formula  system  functional  remark  result
clean (0001) surface of ruthenium  reaction Ru(tmm)(CO)3 → C7H5O3Ru* + H* (by C-H scission; Ru(tmm)(CO)3 = tricarbonyl(trimethylenemethane)ruthenium) at a full inhibitor layer of 1,3-dimethylimidazol-2-ylidene (bound by IMe → C5H7N2* + ½ H2; 3.8 per nm²), less one molecule per cell,, 1.57 nm² periodic slab model  r2SCAN+rVV10  -  reacting C-H distance at the transition state 1.48 Å; reacting H-Ru distance at the transition state 1.65 Å; reacting C-Ru distance at the transition state 2.11 Å
clean (110) surface of tungsten  reaction Hf(MeCp)2Me(OMe) → C14H19HfO* + H* (by C-H scission; Hf(MeCp)2Me(OMe) = methoxo(methyl)bis(methylcyclopentadienyl)hafnium) at a full inhibitor layer of trimethoxy(propyl)silane (bound by Si(nPr)(OMe)3 → SiC5H13O2* + CH2O* + ½ H2; 2.0 per nm²), 1.48 nm² periodic slab model  r2SCAN+rVV10  the reference layer relaxed to a lower form  reacting C-H distance at the transition state 1.75 Å; reacting H-W distance at the transition state 1.87 Å; reacting C-W distance at the transition state 2.61 Å